DFT results

Q: What does DFT (r2SCAN) give for Ca<sub>2</sub>Cu<sub>4</sub>InSn<sub>3</sub> in P-4m2?
A: The DOS(E<sub>F</sub>) (with SOC) is 0.37 per eV per atom.

Q: What does DFT (r2SCAN) give for Ti5GaSb2 in I4/mcm?
A: The DOS(E<sub>F</sub>) (with SOC) is 0.66 per eV per atom.

Q: What does DFT (r2SCAN) give for EuPaIr<sub>2</sub> in Pmmn?
A: The DOS(E<sub>F</sub>) (with SOC) is 1.06 per eV per atom.

Q: What does r²SCAN+U give for Co4AmO8 in C2/m?
A: The DOS(E<sub>F</sub>) (with SOC) is 0.26 per eV per atom.